Computed values

According to DD-r²SCAN, a substitutional Ir impurity at the Ga site (Ir_Ga) in gallium nitride (GaN) (total magnetization (μB): 0 for q = +2, 1 for q = +1) (remark: such values missed their lab check) has a PL FWHM (0 K, electron capture, initial charge +2) of 0.42 eV and a luminescence band width at 0 K for capture of a hole by the defect with charge +1 of 0.42 eV.
At the HSE06//r²SCAN+rVV10 level, the removal of one surface atom as NH3(g) on β-Si3N4(0001) with 6.0 F and 6.0 NH per nm², after adsorbing 0.7 HF per nm² (1.50 nm² cell) (remark: not checked against measurements; an upper bound) shows an energy cost of removal at the easiest site found, with any ligands abstracted from the surface of 7.08 eV.
At the r2SCAN meta-GGA level, an O atom (neighbours Ga at 1.82 Å (which has 4 O), Ga at 1.89 Å (4 O), In at 2.24 Å (6 O); 1.53 Å from the defect) at an O vacancy (charge +2; the missing O was bonded to 2 Ga and 1 Zn; nearest metals Ga at 1.9 Å, Ga at 2.0 Å, Zn at 2.7 Å, Zn at 2.8 Å and Zn at 3.2 Å) in non-crystalline InGaZnO4 formed by cooling at 3 kelvin per picosecond (remark: not checked against measurements; a learned potential made the glass; without the cell's charged background, about 0.2 eV higher per unit of positive charge; with the core hole its sign may differ) shows an initial-state O 1s core-level shift (CLS) from the mean O binding energy in the defect-free film of 0.55 eV and an initial-state O 1s core-level binding energy shift relative to the same atom in the defect-free structure of 1.27 eV.
According to r²SCAN+rVV10 on rescaled r²SCAN geometries, Cl trapped at a vacancy of Al in Al3Sc (Pm-3m) (Cl next to 8 Al and 4 Sc, including the vacancy's formation, Cl taken from HCl with release of H2, removed Al referred to the pure element) (remark: not checked against measurements) has a solution energy without ZPE correction of 2.28 eV and a dissolution energy with r2SCAN zero-point correction of 2.25 eV.
According to PBEsol ΔSCF on r²SCAN geometries, a Te–O defect pair (Te_Si–O_i) in silicon (Si) (charge +2, atom: O with 2 Si at 1.60 to 1.63 Å, part of the defect) (remark: such values missed their lab check; one k-point can split like atoms by about 0.3 eV) has an O 1s BE shift referenced to the O_i defect with charge 0 of 0.86 eV.
At the r2SCAN meta-GGA level, an O atom (bonded to 1 In and 3 Zn; 3.91 Å from the defect) at an O vacancy (charge +2; the missing O was bonded to 2 In and 2 Zn; nearest metals In at 1.6 Å, Zn at 2.8 Å, In at 2.8 Å, Zn at 3.2 Å and Zn at 3.2 Å) in amorphous indium zinc oxide with an atomic In:Zn ratio of 1:3 (remark: not checked against measurements; a learned potential made the glass; includes a lasting rearrangement of the glass; without the cell's charged background, about 0.2 eV higher per unit of positive charge; with the core hole its sign may differ) shows an initial-state O 1s core-level shift (CLS) from the mean O binding energy in the defect-free film of 0.26 eV and an initial-state O 1s core-level binding energy shift relative to the same atom in the defect-free structure of 0.23 eV.
At the rev-vdW-DF2 on r²SCAN+rVV10 geometries level, the reaction Al-O + HF → Al-F + H-O of one molecule with one Al-O bond in glassy Al2SiO5 (lowest identified by screening such bonds) (remark: the same calculation in r2SCAN+rVV10 missed its lab check on reaction energies; a learned potential made the glass; the search is unsure in glasses with a metal; the attacked bond doesn't fully break) shows an overall reaction energy from the free gas molecule and guest-free glass to the product (negative if downhill) of -1.87 eV.
At the HSE06 on r²SCAN geometries level, an In atom (bonded to 6 O at 2.09 to 2.21 Å) in amorphous In-Ga-Zn oxide (In:Ga:Zn = 3:2:1) (defect-free, quenched sample 1) (remark: such values missed their lab check, which had only other elements; a learned potential made the glass; the sign means little, as η is near 1) shows a quadrupole coupling constant C_Q of ¹¹⁵In of -91 MHz.
According to r2SCAN meta-GGA, an O atom (bonded to 3 In; 3.31 Å from the defect) at an O vacancy (charge 0; the missing O was bonded to 3 In; nearest metals In at 1.5 Å, In at 2.1 Å, In at 2.5 Å, Zn at 2.8 Å and Zn at 3.3 Å) in non-crystalline In–Ga–Zn oxide with [In]:[Ga]:[Zn] = 4:2:3 (remark: such values missed their lab check; a learned potential made the glass) has a ¹⁷O quadrupolar coupling constant C_Q of 4.45 MHz and an asymmetry parameter η of the electric field gradient tensor of 0.78.
According to PBE0-D3(BJ)//ωB97X-D3(BJ), the gas-phase dissociative electron attachment e⁻ + Mg(NH2)(OiPr) → Mg(NH2)⁻ + OiPr (remark: not checked against measurements) has a thermochemical reaction threshold ΔE(0 K) of 2.89 eV.
According to HISS, F on O's site in amorphous In-Ga-Zn oxide (In:Ga:Zn = 2:3:1) (at an O site originally bonded to Ga at 1.87 Å, Ga at 2.04 Å, In at 2.26 Å, In at 2.41 Å) (remark: a learned potential made the glass; not checked against measurements; one site in one model; may include the glass's own relaxation) has a (+/-) defect level below the bottom of the conduction band of -0.56 eV.
According to ωB97M-V//ωB97X-D3(BJ), the gas-phase dissociative electron attachment e⁻ + AlF3(PMe3) → AlF2(PMe3)⁻ (as loosely held pieces) + F (remark: not checked against measurements) has a thermochemical reaction threshold ΔE(0 K) of 5.77 eV.
At the DD-r²SCAN level, a substitutional Ga impurity at the Si site (Ga_Si) in β-silicon carbide (ground-state configuration in each charge state) (remark: not checked against measurements) shows a relaxation volume for q = -1, EF at the VBM of 4.5 Å3, a charge-state -1 relaxation volume, Fermi level pinned to the conduction band edge of 4.8 Å3, a linear strain dependence of the formation energy under in-plane biaxial tension on (001), defect charge -1, Fermi level pinned at the valence band edge of -89 meV/% and a strain derivative of the defect formation energy under uniaxial tension along [110], charge state -1, Fermi level at the VBM of -47 meV/%.
According to TASK, a Si DB backed by three C atoms near the 4H-SiC(0001)/Al2O3 interface (0.9 Å inside 4H-SiC from interface 1, Al2O3/4H-SiC on the (0001) Si face) (remark: one site in one model; shallow levels aren't counted) has a lowest-formation-energy charge state with the Fermi level at the valence band edge of 4H-SiC of 1 e and a stable defect charge in the n-type limit (EF = E_CBM) of 4H-SiC of -1 e.
According to DFT-LDA, rock salt-type AlN:Ca,V (33.3% Ca, 16.7% V, relative to all cations) (fully relaxed Al24Ca16V8N48 supercell, one special quasi-random structure) (remark: not checked against measurements) has a unit-cell parameter a of 4.370 angstrom.
At the r²SCAN-D4//ωB97X-D3(BJ) level, the gas-phase dissociative ionization e⁻ + BeMe → Be⁺ + CH3 + 2 e⁻ (remark: not checked against measurements) shows a thermochemical reaction threshold ΔE(0 K) of 11.17 eV.
At the LAK level, Cs3Cu8Se6 (C2/m) (crystal structure from r²SCAN, cell edges b, c, a in order of increasing length) shows a mean Fermi velocity vF of 2.36 ×10⁵ m/s.
According to PBE0-D3(BJ)//ωB97X-D3(BJ), the gas-phase ion-pair formation e⁻ + Ru(CO)(PMe3) → Ru(PMe3)⁻ + CO⁺ + e⁻ (remark: not checked against measurements; a ground state's spin is unsure) has a thermochemical reaction threshold ΔE(0 K) of 15.92 eV.
According to optB88-vdW//rev-vdW-DF2, the reaction IrCp(CO)2* → Ir(CO)2* + (Cp)* on Ir(211) (remark: the same calculation in rev-vdW-DF2 missed its lab check; the barrier may be too low, as DFT didn't follow the whole path; it probably has a faster way to split; an earlier saddle may be higher; the top lies below the separated reactants or products) has a transition-state energy referenced to the vapor-phase reactant of -4.76 eV.
At the r2SCAN meta-GGA level, an O atom (bonded to 4 In; 3.06 Å from the defect) at an O vacancy holding two H (charge 0; as two H on metals; the missing O was bonded to 3 In and 1 Ga; nearest metals Ga at 1.9 Å, In at 2.3 Å, In at 2.3 Å, In at 2.4 Å and In at 3.5 Å) in non-crystalline In–Ga–Zn oxide with [In]:[Ga]:[Zn] = 5:1:3 (remark: such values missed their lab check; a learned potential made the glass) shows a ¹⁷O quadrupolar coupling constant C_Q of -2.15 MHz and an asymmetry parameter η of the electric field gradient tensor of 0.64.
According to r²SCAN+rVV10//rev-vdW-DF2, CH3CH* on Si-terminated TiSi2(021) (C49 phase, cell with a < c < b) (remark: the same calculation in rev-vdW-DF2 missed its lab check) has a formation energy relative to CH4(g) and H2(g) of 1.41 eV.
At the CCSD(T)//ωB97X-D3(BJ) level, the reaction WCl4(g) + e⁻ → WCl3(g) + Cl⁻(g) (remark: not checked against measurements) shows a thermochemical reaction threshold ΔE(0 K) of 0.21 eV.
At the DD-PBE0 on r²SCAN geometries level, an extra sodium atom in a low-density model of amorphous SiO2 (in charge state 0, mean value across supercells) (remark: not checked against measurements; the glass is a bond-switching model; charge or spin leaves the guest in some cells) shows a barrier for 10 Å migration out of its deepest site of 0.55 eV.
According to optB88-vdW on rev-vdW-DF2 geometries, an ordered monolayer of the carboxylic acid C3H6O2 (R-COOH → RCOO* + ½ H2, R = ethyl) on pristine (0001) facet of Ru (surface density 5.29 molecules per nm², 1 in each cell) (remark: not checked against measurements; noisy by about 0.05 eV) has a WF of the uncoated surface of 5.32 eV.
At the r²SCAN-D4//PBE0-D3(BJ) level, the gas-phase reaction MoCp(allyl)(CO)2 + H2 → MoCpH(CO)2 + propene (remark: not checked against measurements; oxidative addition wasn't searched) shows a single-step enthalpy barrier at 298 K from separated reactants of 196.9 kJ mol⁻¹.
According to optB88-vdW//rev-vdW-DF2, the reaction iPr-amd* → CH3CH(CH3)NC(CH2)NCH(CH3)CH3* + H* on Si-terminated CoSi2(111) (iPr-amd: N,N'-diisopropylacetamidinate) (remark: not checked against measurements) has a ΔE_rxn (species adsorbed separately) of 0.18 eV.
According to PBE0-D3(BJ)//ωB97X-D3(BJ), the gas-phase protolysis TiCl4 + H2O2 → Ti(OOH)Cl3 + HCl (remark: the same calculation in ωB97M-V missed its lab check on transition metals' reaction enthalpies) has a reaction enthalpy ΔHr (298 K) of -4.4 kJ mol⁻¹.
According to ωB97M-V//ωB97X-D3(BJ), the gas-phase dissociative ionization e⁻ + SiF(NH2) → SiF + NH2⁺ + 2 e⁻ (remark: not checked against measurements) has a thermochemical reaction threshold ΔE(0 K) of 15.80 eV.
According to transition-state theory on ωB97M-V//r²SCAN+rVV10, RuO4 adsorbed on a full inhibitor layer of methanesulfonic acid (bound by MeSO3H + OH* → CH3SO3* + H2O; 3.4 per nm²), less one molecule per cell, on amorphous SiO2 surface with an OH density of 4.1 nm⁻² (lateral cell area: 1.45 nm²) (remark: not checked against measurements; one patch of a glass that a learned potential made; the slab has a lower form; with estimated vibrations) has an Arrhenius activation energy Ea,des for desorption of the intact molecule, T = 250 °C of 0.47 eV, a common logarithm of k_des in s⁻¹ for the molecularly adsorbed species leaving intact at 150 °C of 9.8, a common logarithm of k_des in s⁻¹ for the molecularly adsorbed species leaving intact at 250 °C of 10.9 and a common logarithm of k_des in s⁻¹ for the molecularly adsorbed species leaving intact at 350 °C of 11.6.
According to r²SCAN-D4/SMD//B3LYP-D4, the cleavage of the Si–N bond of the silicon nitride cluster model Si(NH2)3-NHSiH3 by NH3 in aqueous solution (associative pathway, 3 additional explicit waters, etchant concentration 1 mol/L) (remark: this method missed its lab check) has a ΔG of the reactant complex vs. separated reactants (25 °C) of 15.3 kJ mol⁻¹, a Gibbs free energy of the first transition state (Si-N bond formation) relative to the separated reactants at 25 °C of 53.1 kJ mol⁻¹, a relative free energy ΔG of the adduct IM1 at 25 °C (separated reactants taken as zero) of 48.7 kJ mol⁻¹, a ΔG(IM2) relative to isolated reactants (adduct, T = 25 °C) of 82.7 kJ mol⁻¹, a ΔG(TS3, Si–N cleavage + H transfer) vs. separated reactants at 25 °C of 94.2 kJ mol⁻¹ and a product-complex free energy at 25 °C, referenced to the free reactants of 8.7 kJ mol⁻¹.
According to PBEsol + Boltzmann transport with a constant mean free path, MgNi6Si6 (P6/mmm) (r2SCAN structure) (remark: the same calculation in r2SCAN missed its lab check; so anisotropic that a polycrystal's value can lie far from the mean) has a nH(295 K) from the magnitude of the mean Hall coefficient of 2.16 ×10²² cm⁻³ and a 295 K Hall mobility per nm of MFP of 2.02 cm² V⁻¹ s⁻¹.
According to ωB97M-V//ωB97X-D3(BJ), the gas-phase dissociative electron attachment e⁻ + MeC≡CMe → CH3CC⁻ + CH3 (parent molecule: 2-butyne) (remark: not checked against measurements) has a thermochemical reaction threshold ΔE(0 K) of 2.64 eV.